{"formula": "gaseous SiCl3(OCH2CF3)", "case": "name: trichloro(2,2,2-trifluoroethoxy)silane", "xc": "r2SCAN-D4//ωB97X-D3(BJ)", "remark": "not checked against measurements", "vertical ionization energy [eV]": 11.03, "adiabatic ionization energy [eV]": 10.55, "adiabatic electron affinity [eV]": 0.87, "anion vertical detachment energy [eV]": 2.95}